DFT results

* pristine monoclinic HfO$_2$($\bar{1}$11), N atom (in C4H12NSi; bonded to 2 C and Si, and to Hf of the surface) of reacted SiMe2(NMe2)2 (split into C4H12NSi (on Hf and O) and C2H6N (on Hf)), coverage 0.76 per nm²: r2SCAN ΔSCF on r2SCAN+rVV10 geometries (remark: not checked against measurements; other products may be lower) N 1s photoemission peak shift on the binding-energy scale, taking N coordinated to 2 C and one Si in vapor-phase SiMe2(NMe2)2 as zero 0.96 eV, initial-state component of the N 1s chemical shift with respect to N with one Si and 2 C neighbours in bis(dimethylamino)dimethylsilane vapour 2.23 eV, N 1s ΔE$_B$, final-state part (ref. N bonded to 2 C and 1 Si in SiMe2(NMe2)2 gas) -1.27 eV
* α-cristobalite SiO2(101) with 4.9 single silanols per nm², N atom (in C16H41HfN4; bonded to H, 2 C and Hf; donating an H bond to O) of reacted Hf(NEt2)4 (turned into C16H41HfN4 (with H from the slab, on O)), coverage 0.61 per nm²: r2SCAN ΔSCF on r2SCAN+rVV10 geometries (remark: not checked against measurements; other products may be lower) core-level N 1s binding-energy shift (relative to N bonded to 2 C and Hf in gaseous Hf(NEt2)4) 2.20 eV, initial-state part of the N 1s shift (relative to N bonded to 2 C and Hf in gaseous Hf(NEt2)4) 2.23 eV, final-state (screening) part of the N 1s shift (relative to N bonded to 2 C and Hf in gaseous Hf(NEt2)4) -0.03 eV
* β-silicon nitride, Ge$_{\mathrm{Si}}$-v$_{\mathrm{Si}}$ pair, charge -2, on the N site with 3 Si at 1.73 Å, atom: N with 1 N at 1.49 Å, 1 Si at 1.76 Å and 1 Ge at 1.80 Å, part of the defect: HSE06 ΔSCF on r2SCAN geometries (remark: such values missed their lab check) ΔE$_B$(N 1s) relative to the perfect-crystal N site average 0.21 eV